Computed values

- melt-quenched amorphous 88.9HfO2–11.1La2O3 (mol%): r²SCAN+rVV10 (remark: a learned potential made the glass) harmonic cV at 100 K 0.124 J/(g K), harmonic cV at 150 K 0.180 J/(g K), harmonic cV at 200 K 0.224 J/(g K), harmonic cV at 250 K 0.256 J/(g K), harmonic cV at 300 K 0.279 J/(g K), harmonic cV at 400 K 0.308 J/(g K)